Simulation summary

compound; case; functional; work function [eV]
WIr; thin (110)-oriented layer, ≈8 Å thick, Ir → Rh substitution at the outermost Ir sites; hybrid DFT (HSE06); 4.19